| crystal | space group | system | method | result |
|---|---|---|---|---|
| Y2ScAl6 | P6/mmm | - | HSE06 | lowest optical phonon at the zone centre (negative if imaginary) 138.2 cm⁻¹ |
| Cd2SiO4 (cadmium orthosilicate) | I-42d, No. 122 | with the lattice vectors of Zn2SiO4 | PBEsol | lowest optical phonon at the zone centre (negative if imaginary) 35.13 cm⁻¹ |
| RbK2I3 | P-3m1, No. 164 | - | vdW-DF | lowest optical phonon at the zone centre (negative if imaginary) 41.37 cm⁻¹ |
| MgLi2SiSSe3 | Cm, No. 8 | - | PBEsol | lowest optical phonon at the zone centre (negative if imaginary) 72.38 cm⁻¹; mean electronic relative permittivity 4.928; long-wavelength refractive index (mean over directions) 2.220 |
| ZrCu4Sn | F-43m, No. 216 | - | PBEsol | lowest optical phonon at the zone centre (negative if imaginary) 82.58 cm⁻¹ |
| TaNi6Tl | P4/mmm, No. 123 | - | MACE-MPA-0 (machine-learned potential) | lowest optical phonon at the zone centre (negative if imaginary) 82.38 cm⁻¹ |
| Zr2Ir | I4/mcm, No. 140 | - | PET-MAD-S 1.6 (machine-learned potential) | lowest optical phonon at the zone centre (negative if imaginary) 67.41 cm⁻¹ |
| RbAgO2 | Pmmm, No. 47 | - | N12 | lowest optical phonon at the zone centre (negative if imaginary) 71.32 cm⁻¹ |